Computed values

Calculations on the reaction O-HfCl3* + H2 → O-HfHCl2* + HCl (co-reactant's ligand exchange; following O-H* + HfCl4 → O-HfCl3* + HCl; the grafted Hf is bonded to one O and one OH of the surface) on silanol-terminated SiO2(101) in the α-cristobalite structure, αOH = 4.9 OH/nm² (single silanols only) (1.63 nm² cell) with transition-state theory on r2SCAN+rVV10 (remark: this method missed its lab check on barriers; the products lie above the transition state) yield a log10 of the number of barrier crossings per second per free site from the gas at 1 Torr, 100 °C of -18.2, a log10 of the number of barrier crossings per second per free site from the gas at 1 Torr, 200 °C of -13.7, a log10 of the number of barrier crossings per second per free site from the gas at 1 Torr, 300 °C of -10.7 and a log10 of the number of barrier crossings per second per free site from the gas at 1 Torr, 400 °C of -8.6.
Calculations on the etch step Cl2(g) → Cl (held as an anion, near the surface but with no covalent bond to it) + Cl (on a further Si and a further Si), with the surface's Si-Si parted (the first reaction of Cl2 near the Si-Si back bond of (*Si)2SiCl2; once the site has reacted with 1 HCl) on Si(100)-(2×1), with one H on each dimer atom (1.18 nm² cell) with transition-state theory on rev-vdW-DF2//r2SCAN+rVV10 (remark: r2SCAN+rVV10 missed its lab check on barriers; a lower path may exist; another bond may react more easily) yield a common logarithm of the reaction frequency per free site in s⁻¹ at 25 °C, gas supplied at 1 Torr of 1.1, a common logarithm of the reaction frequency per free site in s⁻¹ at 250 °C, gas supplied at 1 Torr of 1.5, a common logarithm of the reaction frequency per free site in s⁻¹ at 600 °C, gas supplied at 1 Torr of 1.9, a log10 of the rate constant (s⁻¹) from the adsorbed state at 25 °C of 6.4, a log10 of the rate constant (s⁻¹) from the adsorbed state at 250 °C of 8.6 and a log10 of the rate constant (s⁻¹) from the adsorbed state at 600 °C of 9.8.